[r2SCAN+rVV10] glassy boron magnesium oxynitride (Mg/(B+Mg) = 0.42, N/(N+O) = 0.28) (remark: a learned potential made the glass): mean bond length ⟨d⟩ = 1.762 Å, formation energy per atom (E_form) = -2.212 eV per atom